| Formula | Space group | Functional | Effective mass of electrons [m_e] |
|---|---|---|---|
| orthorhombic CaNaAs | Pnma | r2SCAN meta-GGA | 0.26 |
| NH4KI2 | I41/amd | r2SCAN meta-GGA | 0.35 |